DFT results

AlN (aluminum nitride), C in an interstitial position, charge +3, spin 1/2, about C3v symmetry, nucleus: Al with 4 N at 1.81 to 1.94 Å and 1 C at 2.24 Å, 2.24 Å from the atom with the most spin, mean of 3 alike by HSE06 (remark: this charge is never the stable one; a lower, rearranged state exists; the sign means little, as η is near 1) => quadrupole coupling eQVzz/h of ²⁷Al -14.3 MHz, field-gradient asymmetry η 0.99
θ-aluminium oxide (C2/m), N substitutional on O, charge 0, spin 1/2, on the O site with 3 Al at a mean 1.79 Å, about Cs symmetry, nucleus: Al with 5 O at 1.88 to 2.02 Å and 1 N at 1.91 Å, 1.91 Å from the atom with the most spin by PBEsol on HSE06 geometries => quadrupole coupling eQVzz/h of ²⁷Al -7.28 MHz, net spin on the atom (in its Voronoi cell) -0.001 electrons